{"compound": "amorphous SiO2 bearing 4.1 fluorine atoms per square nanometer", "system": "Mo(CO)6 adsorbed, A = 1.45 nm² per cell", "method": "transition-state theory on HSE06-D3(BJ)//r²SCAN+rVV10", "remark": "not checked against measurements; one patch of a glass that a learned potential made; the slab has a lower form", "Arrhenius activation energy for molecular desorption (250 °C) [eV]": 0.63, "log10 of the molecular desorption rate constant in s⁻¹ at 150 °C": 9.6, "log10 of the molecular desorption rate constant in s⁻¹ at 250 °C": 11.1, "log10 of the molecular desorption rate constant in s⁻¹ at 350 °C": 12.1, "log10 of the molecular desorption rate constant in s⁻¹ at 450 °C": 12.7}
{"compound": "nickel at the Σ5 (210)[001] symmetric tilt grain boundary in fcc copper", "system": "energetically preferred site, 0.86 nm² of boundary area per solute atom", "method": "r2SCAN", "d_min(Ni-Cu) at the Ni solute [Å]": 2.40, "Bader partial charge of the Ni impurity atom [e]": -0.08, "Ni solute Voronoi volume [Å^3]": 11.2}